monoclinic Ca2Ag5Bi5Ge5(OH)Se16F (space group P21/m, No. 11)
functional: r²SCAN+rVV10
ΔEf: -0.64 eV atom⁻¹

MgHgSi2O6 (space group C2/c)
functional: r²SCAN
B0: 102 GPa

trigonal Na2CoN (space group P-3m1, No. 164)
functional: r²SCAN
maximum magnetic moment on an individual atom: 1.37 μB
saturation magnetic polarisation Js: 0.00 T
energy advantage of parallel spin alignment over the best alternative arrangement: -352 meV per magnetic atom

hexagonal Be3TaN3 (space group P-6m2, No. 187)
functional: r²SCANh
V/N: 7.8 A^3/atom

rhombohedral AgCuSc2O4 (space group R-3m, No. 166)
functional: r²SCAN+rVV10
ΔEf: -2.58 eV atom⁻¹

VNiB3 (space group Pmma), (017) surface, no spin
functional: r²SCAN
workfunction: 4.92 eV

rhombohedral Mo6PtZn3N2 (space group R32, No. 155), v_N^0
functional: r²SCAN
change in net magnetic moment per vacancy: 0.00 μB

monoclinic Sc2Hf2GeSe8 (space group C2/m, No. 12)
functional: r²SCAN
magnetic moment per atom: 0.00 μB/atom

rhombohedral ScTi2B6(10-12) surface (space group R-3m, No. 166)
functional: r²SCAN
specific surface energy: 3.29 J/m²

Ir2Te3Se3 (space group Pmn21), no spin
functional: r²SCAN+rVV10
theoretical density: 9.04 g/cm^3
crystal binding energy relative to isolated atoms: 4.13 eV atom⁻¹

trigonal Pt2Ti5N4(01-14) surface (space group P-3m1, No. 164)
functional: LDA
specific surface energy: 1.72 J/m²

monoclinic CaAgMo2O8 (space group C2, No. 5), element: O
functional: r²SCAN+U
formation energy of a surface O vacancy: -0.18 eV

tetragonal Ca2NF (space group I41/amd, No. 141)
functional: DD-r²SCANH
DD-r²SCANH direct–fundamental gap difference Eg,dir − Eg: 0.38 eV

monoclinic Mg2TaN3 (space group C2/m, No. 12)
functional: GLLB-SC
theoretical difference between the direct and fundamental band gaps (GLLB-SC): 0.30 eV

monoclinic W24N47F (space group C2, No. 5)
functional: r²SCANh
ΔEf: -0.27 eV atom⁻¹

monoclinic Y2Ta2WGe4 (space group P21/c, No. 14)
functional: r²SCAN
shear modulus of elasticity: 99 GPa
elastic modulus (E): 244 GPa

orthorhombic NiMnF8 (space group P21212, No. 18)
functional: r²SCAN+rVV10
magnetic moment per atom: 0.00 μB/atom

NiHf2S4 (space group C2/m)
functional: r²SCAN
theoretical minimum direct energy gap: 0.38 eV

rock-salt BaO (space group Fm-3m, No. 225)
functional: an optimally tuned hybrid (PBE-based, with a spin-orbit correction)
theoretical difference between the minimum direct gap and the fundamental gap with the optimally tuned hybrid functional: 0.00 eV

tetragonal Ti2Co2SnSb (space group P-4m2, No. 115)
functional: r²SCAN
maximum magnetic moment on an individual atom: 0.47 μB
saturation magnetic polarisation Js: 0.00 T
absolute value of the spin polarization at EF: 0.00 %
energy advantage of parallel spin alignment over the best alternative arrangement: -4 meV per magnetic atom

orthorhombic Ca4Ga (space group Pbcm, No. 57)
functional: r²SCAN
remark: the magnetic order is undecided
maximum magnetic moment on an individual atom: 0.08 μB
saturation magnetic polarisation Js: 0.05 T
absolute value of the spin polarization at EF: 47 %
energy advantage of parallel spin alignment over the best alternative arrangement: 2 meV per magnetic atom

monoclinic CsLiZn12Al2 (space group Cm, No. 8)
functional: r²SCAN+rVV10
B0: 63 GPa

rhombohedral SrThO3 (space group R3c, No. 161), v_O^0, oxygen chemical potential at its upper limit
functional: r²SCAN
E_f: 6.87 eV

trirutile Bi2MgO6
functional: r²SCAN+rVV10
magnetic moment per atom: 0.00 μB/atom

trigonal Sc2Zr3PbB8Bi(0001) surface (space group P3m1, No. 156)
functional: r²SCAN
specific surface energy: 0.14 J/m²

cubic ScTc2 (space group Fd-3m, No. 227)
functional: r²SCAN
shear modulus of elasticity: 32.2 GPa
elastic modulus (E): 91.8 GPa

CsRbF2 (space group Pnma), ion: F, by: vacancy, directions: 3
functional: r²SCAN (on a learned potential's structures, which DFT didn't relax again where its forces were small, with any size correction from that potential's own relaxations)
3D F vacancy migration barrier: 0.42 eV

tetragonal Hg8Ir8O27 (space group P-4m2, No. 115)
functional: r²SCAN
V/N: 12.3 A^3/atom

tetragonal Ta2FeCo5Be2 (space group P4/mbm, No. 127)
functional: r²SCAN
maximum magnetic moment on an individual atom: 3.05 μB
saturation magnetic polarisation Js: 0.65 T
absolute value of the spin polarization at EF: 45 %
energy advantage of parallel spin alignment over the best alternative arrangement: 21 meV per magnetic atom

Bi2Mg9O9 (space group Cmme)
functional: r²SCAN
magnetic moment per atom: 0.00 μB/atom

orthorhombic Li2Sr3B26 (space group Cmmm, No. 65)
functional: r²SCAN
B0: 153 GPa

Be2SiC2 (space group P63cm)
functional: HSE
theoretical minimum direct energy gap: 3.94 eV